First-principles data

Formula; Symmetry; System; Functional; Remark; Result; experiment
Sr2CoZnO2Se2; Cm; neutral O_i, 32-atom supercell; DFT (PBEsol); -; "calculated energy of the lowest unoccupied state relative to the highest occupied state 0.158 eV; calculated largest gap near E_F 0.209 eV"; -
lanthanum copper gallium germanide (La2Cu3GaGe4); P-4m2; neutral Cu_Ge (site 1 of 3), 30-atom cell, μ_i = μ_i(pure element); DFT (PBEsol); -; defect formation enthalpy ΔH_f 0.72 eV; -
potassium holmium sulfide (KHoS2); R-3m; (11-20) face, slab thickness = 6.0 Å; DFT (PBEsol); not the ground state; total magnetic moment per atom 1.00 Bohr magnetons per atom; -
CmO2; Fm-3m; Cl substituting for O, 1 in 16; DFT (PBEsol); -; "cell spin magnetic moment 49 μ_B; largest local magnetic moment (spin contribution) 5.826 μ_B"; -
Ba2MgBi2; Cmc21; (110) surface, 19.2 Å film; DFT-LDA; -; E_vac − E_CBM 1.95 eV; -
titanium manganese rhodium germanide (TiMnRhGe); F-43m; -; r2SCAN meta-GGA; -; "elastic tensor component C44 117.3 GPa; VRH Poisson's ratio 0.277; polycrystalline longitudinal elastic wave velocity v_l 6.552 km/s; transverse elastic wave velocity in the polycrystal 3.640 km/s; Debye temperature (elastic) 511.9 K"; -
Ti3WRu2; P4/mmm; (110) surface, 4.3 Å film; MS0; -; vacuum work function 4.14 eV; -
NbMo3C2N2; P-6m2; neutral C_N, 32-atom cell, μ_i = μ_i(pure element); r²SCAN+D3(BJ)-ATM; -; defect formation enthalpy ΔH_f 1.57 eV; -
Pd4AuCu intermetallic; P4/mmm; (110) face, slab thickness = 11.7 Å; WC; -; vacuum work function 5.21 eV; -
pyrite-type lead dioxide; -; Bi_Pb, on 1 of 16 sublattice sites; DFT (PBEsol); doubtful; ΔE_sub -0.99 eV; -
Al6N4PSb; Cm; neutral V_N (site 3 of 4), 24-atom cell, μ_i = μ_i(pure element); SevenNet-0 (machine-learned potential); -; defect formation enthalpy ΔH_f 2.20 eV; -
barium silver telluride (BaAg3Te3); R-3; -; DFT (PBEsol); -; N(E) within ~0.4 eV of E_F 0.563 states/eV per atom; -
CdS (cadmium sulphide); R3m; (11-20) face, slab thickness = 4.1 Å; HSEsol; -; calculated min. direct gap 3.152 eV; bulk CdS (wurtzite, P63mc): band gap = 2.42 eV (at Γ)
MoWPd2Pt2 intermetallic; Pmm2; -; rSCAN; doubtful: it includes the strain energy of another functional's geometry; enthalpy of mixing ΔH_mix from the Pmmn end members MoWPt4 and MoWPd4 -24.27 meV per atom; -
Hf6InN; R-3; (11-20) surface, 12.6 Å film; r2SCAN meta-GGA; -; vacuum work function 3.66 eV; -
silver cadmium bismuth oxide (Ag3Cd2BiO6); C2/m; -; r2SCAN meta-GGA; -; "lattice parameter along the a axis 5.834 Å; b-axis lattice constant 10.14 Å; c-axis lattice parameter 6.687 Å; mass density 7.523 g/cc; average nearest-neighbour interatomic distance 2.116 Å; conventional-cell β 107.8 deg"; -
Ta3AlC2; P63/mmc; -; r2SCAN meta-GGA; -; N(E) within ~0.4 eV of E_F 0.170 states/eV per atom; -
Al5BN3As3; P3m1; Si_As (site 3 of 3), on 1 of 12 sublattice sites; r2SCAN meta-GGA; -; ΔE_sub 1.21 eV; -
KMnCO3F; P-6c2; -; HSE06 hybrid DFT; not the ground state; "calculated largest gap near E_F 4.468 eV; calculated energy of the lowest unoccupied state relative to the highest occupied state 4.468 eV; largest local magnetic moment (spin contribution) 4.417 μ_B"; -
MnCo3Al2; P4/mmm; (101) surface, 5.4 Å film; HSE06 hybrid DFT; doubtful; vacuum work function 3.94 eV; -
chromium germanide (Cr3Ge); Pm-3n; Pb_Cr, on 1 of 24 sublattice sites; N12; -; N(E) within ~0.4 eV of E_F 0.900 states/eV per atom; -
scandium indium gallium nitride (Sc3InGaN5); R3m; neutral V_Sc (site 2 of 3), 40-atom supercell; HSE06 hybrid DFT; -; "calculated largest gap near E_F 1.974 eV; calculated energy of the lowest unoccupied state relative to the highest occupied state 0.000 eV"; -
LaGaSbBi; C2221; -; r2SCAN meta-GGA; -; "lattice parameter along the a axis 4.453 Å; b-axis lattice constant 23.39 Å; c-axis lattice parameter 4.467 Å; mass density 7.701 g/cc; average nearest-neighbour interatomic distance 2.970 Å; shortest interatomic distance d_min 2.604 Å"; -
tungsten phosphide (WP4); C2/c; As_P (next to 2 P and 2 W), on 1 of 24 sublattice sites; r2SCAN meta-GGA; -; ΔE_sub 0.61 eV; -
La6AlBi intermetallic; P4/mmm; In_Al, on 1 of 4 sublattice sites; r2SCAN meta-GGA; -; N(E) within ~0.4 eV of E_F 1.178 states/eV per atom; -
Sc6ZnTe2; P-62m; (10-10) surface, 20.0 Å film; r2SCAN meta-GGA; -; "average nearest-neighbour interatomic distance 2.871 Å; height difference between the highest and lowest nuclei in the film 18.10 Å; shortest interatomic distance d_min 2.710 Å"; -
In2SeS; -; neutral V_Se in a sheet, 32-atom supercell; DFT (PBEsol); doubtful; E_vac − E_CBM 4.53 eV; -
vanadium nickel germanide (VNiGe); Pnma; (010) face, slab thickness = 7.2 Å; r2SCAN meta-GGA; doubtful; "N(E) within ~0.2 eV of E_F 0.610 states/eV per atom; near-E_F spin polarization 23.19 %; largest local magnetic moment (spin contribution) 2.347 μ_B"; -
Co3CuAl4; P2/m; (110) surface, 9.2 Å film; DFT (PBEsol); -; surface energy per unit area 1.98 J/m2; -
K2NaLi3Ni2O4; C222; -; HSE06 hybrid DFT; doubtful: the cell and its end members may not have kept one structure; enthalpy of mixing ΔH_mix from the I4/mmm end members KNa2NiO2 and KLi2NiO2 12.55 meV per atom; -
Pd7WAl16 intermetallic; P4/mmm; widely separated impurity pair; revTPSS; doubtful: it includes the strain energy of another functional's geometry; pair interaction energy E_int (negative values indicate attraction) -0.154 eV; -
CsO3; P21/c; -; MACE-MPA-0 (machine-learned potential); -; atomic volume 23.3 A^3/atom; -